Computed values

PbSiTi$_{2}$ (P-6m2), -1.5% biaxial strain parallel to (0001) by DFT (PBEsol) -> strain perpendicular to the (0001) plane 1.502 %
LaNdO$_{3}$ (P3m1), -0.8% biaxial strain parallel to (0001) by DFT-LDA -> strain perpendicular to the (0001) plane 1.011 %
trigonal Cd1 Ge1 Sb2 Te5 (P3m1), -1% biaxial strain in the (0001) plane by rev-vdW-DF2 -> strain perpendicular to the (0001) plane 1.121 %
ordered Mg$_{0.5}$Zn$_{0.5}$Te (P3m1), -1.2% biaxial strain parallel to (0001) by DFT (PBEsol) -> strain perpendicular to the (0001) plane 0.815 %
Zr5Al2C3 (R-3m), -3% biaxial strain in the (0001) plane by DFT (PBEsol) -> strain perpendicular to the (0001) plane 1.803 %
W3MoSe4Te4 (P3m1), -2% biaxial strain in the (0001) plane by rev-vdW-DF2 -> strain perpendicular to the (0001) plane 0.986 %
lithium-intercalated graphite (C$_{6}$Li), -3% biaxial strain parallel to (0001) by DFT (PBEsol) (remark: doubtful) -> strain perpendicular to the (0001) plane 0.279 %
hexagonal Hf₂Ru₂AsP (P6̄, No. 174), -1% biaxial strain in the (0001) plane by DFT-LDA -> strain perpendicular to the (0001) plane 1.018 %
NbS$_{2}$Se$_{2}$W (P3m1), +3% biaxial strain parallel to (0001) by PBE+D3(BJ) -> strain perpendicular to the (0001) plane -0.856 %
ordered LiTa$_{0.5}$Nb$_{0.5}$O$_{3}$ (R3), -2% biaxial strain parallel to (0001) by DFT (PBE) -> strain perpendicular to the (0001) plane 1.212 %
Ti6BSi2 (P-62m), +3% biaxial strain in the (0001) plane by DFT (PBE) -> strain perpendicular to the (0001) plane -2.399 %
ordered Mg$_{0.25}$Zn$_{0.75}$Se$_{0.5}$Te$_{0.5}$ (P3m1), +0.8% biaxial strain parallel to (0001) by DFT (PBEsol) -> strain perpendicular to the (0001) plane -0.509 %
ordered Hf$_{0.4}$Zr$_{0.6}$N (R-3m), -1.5% biaxial strain parallel to (0001) by DFT (PBE) -> strain perpendicular to the (0001) plane 1.279 %
ordered Mg$_{0.25}$Cd$_{0.125}$Zn$_{0.625}$O (R3m), +0.75% biaxial strain parallel to (0001) by DFT (PBE) -> strain perpendicular to the (0001) plane -0.538 %
BaBiNa (P-62m), +1.5% biaxial strain parallel to (0001) by DFT (PBEsol) -> strain perpendicular to the (0001) plane -0.942 %
rhombohedral Bi (R-3m), -1.5% biaxial strain in the (0001) plane by r2SCAN meta-GGA -> strain perpendicular to the (0001) plane 2.590 %
C$_{2}$SiTi (P3m1), +1.5% biaxial strain parallel to (0001) by DFT (PBEsol) -> strain perpendicular to the (0001) plane -0.954 %
ordered Sn$_{1.5}$Ge$_{1.5}$N$_{4}$ (R-3m), +1.5% biaxial strain parallel to (0001) by DFT (PBEsol) -> strain perpendicular to the (0001) plane -0.608 %
CHf$_{5}$N$_{4}$ (R-3m), +1.5% biaxial strain parallel to (0001) by DFT-LDA -> strain perpendicular to the (0001) plane -1.144 %
LiAgTa2O6 (R3), -2% biaxial strain in the (0001) plane by DFT (PBE) -> strain perpendicular to the (0001) plane 1.447 %
trigonal Re1 S3 Se1 Sn1 (P3m1), +0.75% biaxial strain in the (0001) plane by PBE+D3(BJ) -> strain perpendicular to the (0001) plane -0.497 %
MoN$_{2}$Zr (R-3m), -1.5% biaxial strain parallel to (0001) by DFT (PBEsol) -> strain perpendicular to the (0001) plane 1.879 %
Bi$_{2}$GeSnTe$_{5}$ (R3m), +2.4% biaxial strain parallel to (0001) by rev-vdW-DF2 -> strain perpendicular to the (0001) plane -2.247 %
CoNi$_{2}$Si$_{6}$ (P-3m1), -1.5% biaxial strain parallel to (0001) by DFT (PBE) -> strain perpendicular to the (0001) plane 0.993 %